{"formula": "AgRhF5", "sg": "C2/c", "xc": "PBEsol+U", "ν of the strongest IR band [cm-1]": 557, "integrated intensity of the strongest infrared absorption band [km/mol]": 617, "total IR intensity [km/mol]": 1752, "highest polar longitudinal optical phonon frequency [cm-1]": 672}
{"formula": "ErPdSb", "sg": "F-43m, cubic", "case": "calculated at 300 K", "xc": "r²SCAN", "median free path ℓ of the phonons that carry heat [nm]": 31, "median vg of heat-carrying phonons [km/s]": 2.1, "median relaxation time of heat-carrying phonons [ps]": 15}
{"formula": "AlCu2InSe4", "sg": "I-4, tetragonal", "case": "hole transport", "xc": "HSE06 + SOC", "maximum PF/τ at 300 K [×10¹⁰ W/(m K² s)]": 13, "maximum PF/τ at 600 K [×10¹⁰ W/(m K² s)]": 40, "maximum PF/τ at 900 K [×10¹⁰ W/(m K² s)]": 65}
{"formula": "Ag2In2SSe3", "sg": "C2, monoclinic", "case": "hole transport", "xc": "HSE06 + SOC", "maximum PF/τ at 300 K [×10¹⁰ W/(m K² s)]": 7.6, "maximum PF/τ at 600 K [×10¹⁰ W/(m K² s)]": 25, "maximum PF/τ at 900 K [×10¹⁰ W/(m K² s)]": 42}
{"formula": "Eu(OH)Br", "sg": "C2/m", "xc": "r²SCAN", "H rms displacement from equilibrium along a, ⟨u_a²⟩^(1/2), at 298 K [Å]": 0.147, "b-axis RMS displacement of H at 298 K [Å]": 0.236, "root mean square atomic displacement (H, ∥ c, 298 K) [Å]": 0.242, "Br rms displacement from equilibrium along a, ⟨u_a²⟩^(1/2), at 298 K [Å]": 0.126, "b-axis RMS displacement of Br at 298 K [Å]": 0.149, "root mean square atomic displacement (Br, ∥ c, 298 K) [Å]": 0.143}
{"formula": "ClHSr", "sg": "P4/nmm, tetragonal", "case": "hole transport", "xc": "r2SCAN + SOC", "remark": "The holes are so heavy that they may hop rather than move in bands, which the calculation assumes", "thermopower S with 1e+18 carriers/cm³ at 600 K [μV K⁻¹]": 831, "thermopower S with 1e+19 carriers/cm³ at 600 K [μV K⁻¹]": 633, "thermopower S with 1e+20 carriers/cm³ at 600 K [μV K⁻¹]": 434, "thermopower S with 1e+21 carriers/cm³ at 600 K [μV K⁻¹]": 232}
{"formula": "AlGaLa2O6", "sg": "C2/m, monoclinic", "case": "calculated at 300 K", "xc": "r²SCAN", "size of cubic forces relative to harmonic forces in per cent for classical thermal motion": 13, "four-phonon percentage of the total scattering rate of heat-carrying phonons": 11, "percentage of κ_lat carried by phonon coherences": 11}
{"formula": "elpasolite Cl6Cs2LiY", "sg": "Fm-3m, cubic", "case": "CB electrons", "xc": "r2SCAN + SOC", "thermopower S with 1e+18 carriers/cm³ at 300 K [μV K⁻¹]": -647, "thermopower S with 1e+19 carriers/cm³ at 300 K [μV K⁻¹]": -449, "thermopower S with 1e+20 carriers/cm³ at 300 K [μV K⁻¹]": -259, "thermopower S with 1e+21 carriers/cm³ at 300 K [μV K⁻¹]": -108}
{"formula": "La2S4Zn", "sg": "Pnma, orthorhombic", "xc": "r2SCAN+rVV10", "one-dimensional r.m.s. amplitude of vibration of lanthanum atoms at 0 K [Å]": 0.040, "one-dimensional r.m.s. amplitude of vibration of zinc atoms at 0 K [Å]": 0.050, "one-dimensional r.m.s. amplitude of vibration of sulfur atoms at 0 K [Å]": 0.055}
{"formula": "BiO8V2Y", "sg": "I-4m2, tetragonal", "case": "calculated at 600 K", "xc": "r²SCAN", "median free path ℓ of the phonons that carry heat [nm]": 8.5, "median vg of heat-carrying phonons [km/s]": 2.5, "median relaxation time of heat-carrying phonons [ps]": 2.6}
{"formula": "KBaPSe4", "sg": "Pnma", "xc": "r2SCAN and r2SCAN+rVV10", "ion-clamped dielectric constant": 4.54, "ionic permittivity": 4.87, "n": 2.13, "refractive index anisotropy (Δn)": 0.149, "optical reflectivity at photon energies below Eg": 0.131, "high-frequency polarizability α∞ [Å³ per formula unit]": 28.0}
{"formula": "O7Si2SrZr", "sg": "C2, monoclinic", "xc": "r²SCAN", "ion-clamped dielectric constant": 3.19, "ionic permittivity": 8.35, "n": 1.79, "refractive index anisotropy (Δn)": 0.048, "optical reflectivity at photon energies below Eg": 0.080, "high-frequency polarizability α∞ [Å³ per formula unit]": 14.3}
{"formula": "orthorhombic FeLuO3", "case": "calculated at 300 K", "xc": "r2SCAN+U", "median free path ℓ of the phonons that carry heat [nm]": 44, "median vg of heat-carrying phonons [km/s]": 2.9, "median relaxation time of heat-carrying phonons [ps]": 13}
{"formula": "AgAlSeS", "sg": "I212121", "xc": "r²SCAN", "E_f [eV atom⁻¹]": -0.82}
{"formula": "ilmenite-type MnNiO3", "sg": "R-3, rhombohedral", "xc": "r2SCAN+U", "constant-volume specific heat (Cv, 298 K) [J g⁻¹ K⁻¹]": 0.552}
{"formula": "Ag2S", "sg": "P212121, orthorhombic", "case": "hole transport", "xc": "r2SCAN + SOC", "remark": "The undoped crystal's own electrons and holes change the coefficient by 10 μV/K or more up to 10²⁰ per cm³ at 300 K, up to 10²⁰ at 600 K and up to 10²⁰ at 900 K, and the second set's often at heavier doping and lower temperature too. Those values, of which some even have their sign reversed, hang on the overlap, and on giving electrons and holes the same relaxation time. r2SCAN can close a real gap. HSE06 gives these bands a gap of 0.11 eV", "peak thermoelectric power factor per relaxation time at 300 K for a thermopower magnitude of 100 μV/K or more [×10¹⁰ W/(m K² s)]": 4.4, "peak thermoelectric power factor per relaxation time at 600 K for a thermopower magnitude of 100 μV/K or more [×10¹⁰ W/(m K² s)]": 19}
{"formula": "Al5P3Se3", "sg": "Pmm2, orthorhombic", "xc": "r²SCAN", "remark": "signs depend on the cell's orientation", "linear electrooptic coefficient r51 (ionic term) [pm/V]": -0.13, "linear electrooptic coefficient r23 (ionic term) [pm/V]": 0.41, "linear electrooptic coefficient r42 (ionic term) [pm/V]": 0.42, "linear electrooptic coefficient r13 (ionic term) [pm/V]": -0.39, "linear electrooptic coefficient r33 (ionic term) [pm/V]": 0.03}
{"formula": "H4K2Zn", "sg": "Pnma, orthorhombic", "case": "CB electrons", "xc": "r2SCAN + SOC", "thermopower S with 1e+18 carriers/cm³ at 900 K [μV K⁻¹]": -715, "thermopower S with 1e+19 carriers/cm³ at 900 K [μV K⁻¹]": -516, "thermopower S with 1e+20 carriers/cm³ at 900 K [μV K⁻¹]": -319, "thermopower S with 1e+21 carriers/cm³ at 900 K [μV K⁻¹]": -130}
{"formula": "Ba2GaScSe5", "sg": "Cmc21, orthorhombic", "case": "calculated at 600 K", "xc": "r2SCAN+rVV10", "median phonon group velocity (heat-carrying modes, minimum-κ direction) [km/s]": 1.4, "median τph (heat carriers, lowest-κ direction) [ps]": 12}
{"formula": "GaMoO6Sc", "sg": "P42nm, tetragonal", "xc": "r²SCAN", "highest polar longitudinal optical phonon frequency [cm-1]": 823}
{"formula": "ZrW2", "sg": "Fd-3m", "xc": "r²SCAN", "lattice vibrational free energy at 50 K [meV atom⁻¹]": 29, "lattice vibrational free energy at 100 K [meV atom⁻¹]": 26, "lattice vibrational free energy at 200 K [meV atom⁻¹]": 8, "lattice vibrational free energy at 298 K [meV atom⁻¹]": -21, "lattice vibrational free energy at 600 K [meV atom⁻¹]": -154, "lattice vibrational free energy at 1000 K [meV atom⁻¹]": -390}
{"formula": "TlSr2NbO6", "sg": "P21/c", "xc": "r²SCAN", "one-dimensional r.m.s. amplitude of vibration of thallium atoms at 0 K [Å]": 0.029, "one-dimensional r.m.s. amplitude of vibration of strontium atoms at 0 K [Å]": 0.042, "one-dimensional r.m.s. amplitude of vibration of niobium atoms at 0 K [Å]": 0.032, "one-dimensional r.m.s. amplitude of vibration of oxygen atoms at 0 K [Å]": 0.062}
{"formula": "Cu2ZrIn", "sg": "Fm-3m", "xc": "r²SCAN", "mean phonon frequency ⟨ω⟩ for Cu atoms [cm-1]": 130, "mean phonon frequency ⟨ω⟩ for Zr atoms [cm-1]": 160, "mean phonon frequency ⟨ω⟩ for In atoms [cm-1]": 130}
{"formula": "CdI2-type Se2Zr", "case": "CB electrons", "xc": "r2SCAN + SOC", "remark": "The undoped crystal's own electrons and holes change the coefficient by 10 μV/K or more up to 10¹⁹ per cm³ at 600 K and up to 10¹⁹ at 900 K, and the second set's often at heavier doping and lower temperature too. Those values hang on the gap, and on giving electrons and holes the same relaxation time. r2SCAN usually makes a gap too narrow. HSE06 gives these bands a gap of 0.80 eV", "maximum PF/τ at 300 K [×10¹⁰ W/(m K² s)]": 21, "maximum PF/τ at 600 K [×10¹⁰ W/(m K² s)]": 62, "maximum PF/τ at 900 K [×10¹⁰ W/(m K² s)]": 100}